DFT results

MEAM (force field) gives Co₂Pd (space group P3̄m1) ((0001)-plane biaxial strain: -1%) (remark: without LO-TO splitting) a highest optical phonon frequency at Γ of 300 cm^-1.
MACE-MPA-0 (machine-learned potential) predicts that KScHf₂O₆ (space group P4/mmm) (remark: without LO-TO splitting) has a highest optical phonon frequency at Γ of 855 cm^-1.
SevenNet-0 (machine-learned potential) predicts that Sn₂SSeTe₂ (space group C2/m) (remark: without LO-TO splitting) has a highest optical phonon frequency at Γ of 226 cm^-1.
PBE+D3(BJ) predicts that CdHgBr2I2 (space group Pmm2) (remark: without LO-TO splitting) has a highest optical phonon frequency at Γ of 173 cm^-1.
SevenNet-0 (machine-learned potential) gives C₃Si₇ (space group Imm2) (remark: without LO-TO splitting) a highest optical phonon frequency at Γ of 662 cm^-1.
PBEsol gives Pb₂Bi (space group P6/mmm) (remark: without LO-TO splitting) a highest optical phonon frequency at Γ of 87 cm^-1.
PBEsol gives HfSnO₄ (space group R3̄m) (at 2.5 gigapascals) (remark: without LO-TO splitting) a highest optical phonon frequency at Γ of 566 cm^-1.
GFN1-xTB (tight binding) gives hexagonal diamond (carbon) (remark: without LO-TO splitting) a highest optical phonon frequency at Γ of 1330 cm^-1. Experimentally, C (diamond, Fd-3m) has a highest zone-centre phonon of 1332 cm⁻¹ (single crystal, Raman).
MACE-MPA-0 (machine-learned potential) gives BiRuO3 (space group R3c) (remark: without LO-TO splitting) a highest optical phonon frequency at Γ of 466 cm^-1.
PET-OMAD-S (machine-learned potential) gives Cu₆GaPb (space group Pmm2) (remark: without LO-TO splitting) a highest optical phonon frequency at Γ of 225 cm^-1.
SevenNet-0 (machine-learned potential) gives NiZnTe₂ (space group R3m) (remark: without LO-TO splitting) a highest optical phonon frequency at Γ of 176 cm^-1.
PET-OMat-S (machine-learned potential) gives Mn₃RhN (space group Pm3̄m) (at 3 gigapascals) (remark: without LO-TO splitting) a highest optical phonon frequency at Γ of 553 cm^-1.
SevenNet-l3i5 (machine-learned potential) predicts that gadolinium orthogallate (space group C2/m) (remark: without LO-TO splitting) has a highest optical phonon frequency at Γ of 668 cm^-1.
SevenNet-l3i5 (machine-learned potential) gives TiMoN₂ (space group P6₃/mmc) (at 12 gigapascals) (remark: without LO-TO splitting) a highest optical phonon frequency at Γ of 629 cm^-1.
PET-OMAD-S (machine-learned potential) predicts that KNaAl2Te4 (space group I422) (remark: without LO-TO splitting) has a highest optical phonon frequency at Γ of 332 cm^-1.
PBE gives NbMo (space group Pm-3m) (remark: without LO-TO splitting) a highest optical phonon frequency at Γ of 249 cm^-1.